Simulation summary

- Mo(110) with a (2×1) array of threefold-coordinated O adatoms at a coverage of 0.5 ML, inhibitor layer of aniline (bound by aniline → C6H6N* + ½ H2), 1.82 nm² of surface per supercell: r2SCAN+rVV10 (remark: this method missed its lab check on layers' densities and losses) reaction energy per added molecule (from 0 to 0.6 per nm²) -1.37 eV
- a-HfO2 (6.7 OH/nm²), inhibitor layer of FC6H4NH2 (bound by FC6H4NH2 + OH* → C6H5NF* + H2O), 1.19 nm² of surface per supercell: ωB97M-V//r2SCAN+rVV10 (remark: r2SCAN+rVV10 missed its lab check on layers' densities and losses; one patch of a glass that a learned potential made) reaction energy per added molecule (from 0 to 0.8 per nm²) 0.19 eV
- GaN(0001) with 75% of the surface Ga atoms bearing OH and 25% bearing H2O, inhibitor layer of aniline (bound by aniline + OH* → C6H6N* + H2O), 1.05 nm² of surface per supercell: ωB97M-V//r2SCAN+rVV10 (remark: r2SCAN+rVV10 missed its lab check on layers' densities and losses; sensitive to the site; some protons have moved; the slab has a lower form; this layer may not form) reaction energy per added molecule (from 0 to 1 per nm²) -0.04 eV
- bare Cu(111) surface, inhibitor layer of diethyl disulfide (bound by Et2S2 → 2 C2H5S*), 1.48 nm² of surface per supercell: r2SCAN+rVV10 (remark: this method missed its lab check on layers' densities and losses) reaction energy per added molecule (from 0 to 0.7 per nm²) -2.93 eV
- bare TiN(100), inhibitor layer of phenylphosphonic acid (bound by PhPO3H2 → PC6H6O3* + ½ H2), 1.78 nm² cell: optB88-vdW//r2SCAN+rVV10 (remark: r2SCAN+rVV10 missed its lab check on layers' densities and losses; its electronic state is in doubt) reaction energy per added molecule (from 0 to 0.6 per nm²) -3.41 eV
- Ru(0001), with a full layer of H in fcc hollows, inhibitor layer of butanethiol (bound by BuSH → C4H9S* + ½ H2), 1.57 nm² cell: rev-vdW-DF2//r2SCAN+rVV10 (remark: r2SCAN+rVV10 missed its lab check on layers' densities and losses; this layer may not form) reaction energy per added molecule (from 0 to 0.6 per nm²) -0.47 eV
- methylated amorphous SiO2 with 2.8 × 10¹⁴ Si-CH3/cm² and 1.4 × 10¹⁴ OH/cm² (SiOCH model), inhibitor layer of phenylphosphonic acid (bound by PhPO3H2 + OH* → PC6H6O3* + H2O), 1.45 nm² of surface per supercell: r2SCAN+rVV10 (remark: this method missed its lab check on layers' densities and losses; another form might fill its gaps; one patch of a glass that a learned potential made; the slab may have a lower form) reaction energy per added molecule (from 0 to 0.7 per nm²) -0.48 eV
- bare cubic TaN(100), distorted, inhibitor layer of bis(dimethylamino)dimethylsilane (bound by SiMe2(NMe2)2 → SiC4H12N* + C2H6N*), 1.54 nm² cell: rev-vdW-DF2//r2SCAN+rVV10 (remark: r2SCAN+rVV10 missed its lab check on layers' densities and losses; its electronic state is in doubt) reaction energy per added molecule (from 0 to 0.6 per nm²) -2.25 eV